Compound, Space group, Theory, Result
BaZnSiS4, Ama2, r2SCAN, high-frequency dielectric constant 4.52
CuCrS2 (copper chromium disulfide), "P6_3mc, No. 186", "HSE06, on the structure from r2SCAN+rVV10", high-frequency dielectric constant 9.83
BaHf2PbS4Se2, "Pmn2_1, No. 31", HSEsol, high-frequency dielectric constant 8.95; lowest optical phonon frequency ω_opt(Γ) 40 cm^-1; frequency of the highest optical mode at the Γ point (LO–TO splitting included) 405 cm^-1
BeSe4Zn3, "P-43m, No. 215", B3LYP, high-frequency dielectric constant 5.98; lowest optical phonon frequency ω_opt(Γ) 78 cm^-1; frequency of the highest optical mode at the Γ point (LO–TO splitting included) 446 cm^-1
CuP3Si2, "Cc, No. 9", r2SCAN, high-frequency dielectric constant 12.68; lowest optical phonon frequency ω_opt(Γ) 95 cm^-1; frequency of the highest optical mode at the Γ point (LO–TO splitting included) 535 cm^-1; mean polar phonon frequency 317 cm^-1